YNb2Al4 in I4/mmm, neutral Nb-on-Al antisite, 28-atom cell, from the pure elements
functional: DFT (PBEsol)
formation energy: 1.42 eV